Relaxed structures from a DFT study of a free-standing 3.11 nm thick (110) film of CuAl2 (I4/mcm); 29 atomic layers, both faces Al-terminated and cut 1.35 Å above the next Al layer, with 4.9 H atoms/nm² adsorbed in an ordered layer on the top face

They can include metastable forms, forms that only their symmetry keeps from distorting, and reference structures, such as a clean host or a free molecule. Many lattices were held, and may come from another functional.

A film (30 Al, 14 Cu and 1 H atoms), relaxed in PBEsol:
45
Lattice="4.7938 0 0 2.3969 4.2391 0 0 0 44.7" pbc="T T F"
Al 2.383 0.746 7.494
Al 2.392 3.492 7.495
Al 4.787 2.12 8.73
Cu 3.588 0.001 9.641
Cu 3.588 4.239 9.649
Al 2.389 2.12 10.36
Al 4.789 0.773 11.753
Al 4.788 3.466 11.753
Al 2.395 2.12 13.078
Cu 1.196 0.002 13.869
Cu 3.593 0 13.867
Al 4.791 2.12 14.643
Al 2.394 0.77 15.992
Al 2.396 3.468 15.991
Al 4.791 2.118 17.34
Cu 3.594 4.237 18.115
Cu 5.99 4.237 18.111
Al 2.395 2.117 18.893
Al 4.792 0.766 20.24
Al 4.79 3.463 20.238
Al 2.395 2.112 21.593
Cu 3.593 4.233 22.366
Cu 5.99 4.231 22.366
Al 4.791 2.111 23.144
Al 2.396 0.757 24.493
Al 2.401 3.456 24.491
Al 4.801 2.103 25.838
Cu 3.605 4.219 26.618
Cu 6.002 4.225 26.62
Al 2.403 2.102 27.388
Al 4.831 0.753 28.742
Al 4.821 3.447 28.74
Al 2.456 2.1 30.085
Cu 3.655 4.224 30.862
Cu 6.052 4.215 30.87
Al 4.854 2.099 31.629
Al 2.471 0.756 32.982
Al 2.495 3.449 32.983
Al 4.902 2.106 34.302
Cu 3.703 4.221 35.113
Cu 6.1 4.228 35.113
Al 2.505 2.105 35.863
Al 4.901 0.779 37.216
Al 4.92 3.429 37.214
H 3.71 4.218 38.275

A film (30 Al, 14 Cu and 1 H atoms), relaxed in PBEsol:
45
Lattice="4.7938 0 0 2.3969 4.2391 0 0 0 44.7" pbc="T T F"
Al 2.401 0.755 7.473
Al 2.401 3.496 7.473
Al 4.796 2.125 8.717
Cu 1.201 0.006 9.623
Cu 3.598 0.005 9.623
Al 2.4 2.126 10.337
Al 4.796 0.78 11.73
Al 4.795 3.473 11.73
Al 2.397 2.127 13.057
Cu 1.199 0.006 13.842
Cu 3.596 0.008 13.842
Al 4.794 2.127 14.617
Al 2.395 0.781 15.963
Al 2.395 3.473 15.964
Al 4.791 2.128 17.311
Cu 1.195 0.009 18.084
Cu 3.592 0.008 18.083
Al 2.393 2.128 18.859
Al 4.79 0.78 20.206
Al 4.789 3.476 20.206
Al 2.392 2.128 21.555
Cu 1.193 0.008 22.33
Cu 3.59 0.009 22.33
Al 4.789 2.128 23.107
Al 2.389 0.778 24.454
Al 2.389 3.478 24.453
Al 4.784 2.128 25.8
Cu 1.188 0.009 26.578
Cu 3.584 0.006 26.579
Al 2.387 2.127 27.339
Al 4.771 0.78 28.698
Al 4.772 3.473 28.697
Al 2.363 2.126 30.034
Cu 1.163 0.004 30.818
Cu 3.56 0.009 30.817
Al 4.76 2.126 31.582
Al 2.35 0.774 32.923
Al 2.35 3.475 32.923
Al 4.74 2.124 34.276
Cu 1.143 0.004 35.053
Cu 3.54 0.005 35.053
Al 2.341 2.124 35.646
Al 4.739 0.514 37.24
Al 4.739 3.731 37.24
H 4.675 2.122 37.876

A film (30 Al, 14 Cu and 1 H atoms), relaxed in PBEsol:
45
Lattice="4.7938 0 0 2.3969 4.2391 0 0 0 44.7" pbc="T T F"
Al 2.385 0.743 7.488
Al 2.394 3.488 7.49
Al 4.788 2.12 8.725
Cu 1.192 0 9.643
Cu 3.589 0.001 9.635
Al 2.39 2.12 10.354
Al 4.788 0.776 11.746
Al 4.788 3.468 11.747
Al 2.392 2.124 13.071
Cu 1.193 0.005 13.86
Cu 3.59 0.004 13.859
Al 4.789 2.124 14.634
Al 2.389 0.778 15.98
Al 2.392 3.475 15.982
Al 4.787 2.13 17.33
Cu 1.192 0.01 18.102
Cu 3.589 0.01 18.098
Al 2.391 2.13 18.878
Al 4.788 0.785 20.222
Al 4.786 3.481 20.224
Al 2.39 2.136 21.575
Cu 1.192 0.017 22.347
Cu 3.588 0.016 22.347
Al 4.787 2.137 23.122
Al 2.385 0.792 24.468
Al 2.39 3.49 24.472
Al 4.783 2.149 25.814
Cu 1.188 0.03 26.593
Cu 3.585 0.032 26.595
Al 2.386 2.151 27.361
Al 4.791 0.822 28.709
Al 4.781 3.515 28.72
Al 2.395 2.189 30.058
Cu 1.199 0.074 30.834
Cu 3.596 0.068 30.842
Al 4.792 2.192 31.602
Al 2.401 0.871 32.945
Al 2.425 3.563 32.957
Al 4.823 2.233 34.274
Cu 1.226 0.113 35.082
Cu 3.624 0.114 35.081
Al 2.426 2.235 35.833
Al 4.814 0.918 37.18
Al 4.833 3.567 37.185
H 1.217 0.107 38.239

A film (30 Al, 14 Cu and 1 H atoms), relaxed in PBEsol:
45
Lattice="4.7938 0 0 2.3969 4.2391 0 0 0 44.7" pbc="T T F"
Al 2.373 0.777 7.474
Al 2.365 3.523 7.471
Al 4.77 2.143 8.709
Cu 1.174 0.023 9.62
Cu 3.57 0.026 9.627
Al 2.371 2.144 10.338
Al 4.775 0.794 11.731
Al 4.776 3.487 11.73
Al 2.385 2.138 13.056
Cu 1.186 0.019 13.843
Cu 3.583 0.017 13.845
Al 4.781 2.138 14.619
Al 2.388 0.785 15.968
Al 2.385 3.482 15.965
Al 4.786 2.13 17.315
Cu 1.19 0.01 18.085
Cu 3.587 0.011 18.088
Al 2.389 2.13 18.864
Al 4.783 0.777 20.212
Al 4.785 3.473 20.208
Al 2.388 2.119 21.562
Cu 1.189 0 22.335
Cu 5.983 4.237 22.335
Al 4.784 2.118 23.111
Al 2.39 0.76 24.463
Al 2.385 3.459 24.456
Al 4.788 2.097 25.803
Cu 3.59 4.212 26.585
Cu 5.987 4.217 26.583
Al 2.391 2.095 27.351
Al 4.798 0.725 28.711
Al 4.806 3.419 28.698
Al 2.426 2.046 30.047
Cu 3.625 4.17 30.832
Cu 6.024 4.157 30.823
Al 4.821 2.043 31.591
Al 2.45 3.351 32.933
Al 2.475 0.659 32.952
Al 4.89 1.977 34.264
Cu 3.691 4.091 35.071
Cu 6.088 4.101 35.073
Al 2.495 1.973 35.822
Al 4.912 0.633 37.178
Al 4.892 3.284 37.17
H 6.111 4.068 38.231

A film (30 Al, 14 Cu and 1 H atoms), relaxed in PBEsol:
45
Lattice="4.7938 0 0 2.3969 4.2391 0 0 0 44.7" pbc="T T F"
Al 2.406 0.743 7.496
Al 2.41 3.49 7.496
Al 4.805 2.116 8.733
Cu 3.606 4.236 9.649
Cu 6.003 4.236 9.646
Al 2.408 2.116 10.361
Al 4.807 0.77 11.753
Al 4.803 3.462 11.753
Al 2.408 2.116 13.078
Cu 3.606 4.236 13.869
Cu 6.003 4.236 13.863
Al 4.805 2.116 14.64
Al 2.409 0.768 15.986
Al 2.407 3.464 15.986
Al 4.805 2.116 17.334
Cu 3.606 4.236 18.101
Cu 6.003 4.236 18.105
Al 2.408 2.116 18.88
Al 4.809 0.769 20.224
Al 4.801 3.464 20.224
Al 2.408 2.116 21.575
Cu 3.606 4.236 22.349
Cu 6.003 4.236 22.342
Al 4.805 2.116 23.121
Al 2.408 0.768 24.467
Al 2.408 3.465 24.467
Al 4.805 2.116 25.81
Cu 3.606 4.236 26.586
Cu 6.003 4.236 26.593
Al 2.408 2.116 27.354
Al 4.811 0.77 28.707
Al 4.799 3.462 28.707
Al 2.408 2.116 30.049
Cu 3.606 4.236 30.824
Cu 6.003 4.236 30.831
Al 4.805 2.116 31.588
Al 2.396 0.771 32.94
Al 2.42 3.462 32.94
Al 4.805 2.116 34.259
Cu 3.606 4.236 35.067
Cu 6.003 4.236 35.068
Al 2.408 2.116 35.809
Al 4.796 0.792 37.167
Al 4.814 3.441 37.167
H 3.606 4.236 38.225

A film (30 Al, 14 Cu and 1 H atoms), relaxed in r2SCAN:
45
Lattice="4.7938 0 0 2.3969 4.2391 0 0 0 44.7" pbc="T T F"
Al 2.401 0.753 7.509
Al 2.415 3.48 7.509
Al 4.805 2.116 8.752
Cu 6.003 4.236 9.643
Cu 3.606 4.236 9.656
Al 2.408 2.116 10.351
Al 4.805 0.771 11.753
Al 4.805 3.462 11.753
Al 2.408 2.116 13.079
Cu 3.606 4.236 13.864
Cu 6.003 4.236 13.861
Al 4.805 2.116 14.629
Al 2.408 0.769 15.983
Al 2.408 3.464 15.983
Al 4.805 2.116 17.329
Cu 3.606 4.236 18.104
Cu 6.003 4.236 18.099
Al 2.408 2.116 18.869
Al 4.806 0.768 20.222
Al 4.804 3.465 20.222
Al 2.408 2.116 21.572
Cu 3.606 4.236 22.344
Cu 6.003 4.236 22.344
Al 4.805 2.116 23.118
Al 2.406 0.766 24.467
Al 2.41 3.466 24.467
Al 4.805 2.116 25.818
Cu 3.606 4.236 26.59
Cu 6.003 4.236 26.589
Al 2.408 2.116 27.357
Al 4.808 0.768 28.71
Al 4.802 3.464 28.71
Al 2.408 2.116 30.06
Cu 3.606 4.236 30.831
Cu 6.003 4.236 30.836
Al 4.805 2.116 31.592
Al 2.398 0.767 32.945
Al 2.418 3.466 32.945
Al 4.805 2.116 34.263
Cu 3.606 4.236 35.072
Cu 6.003 4.236 35.079
Al 2.408 2.116 35.767
Al 4.8 0.796 37.169
Al 4.81 3.437 37.169
H 3.606 4.236 38.205
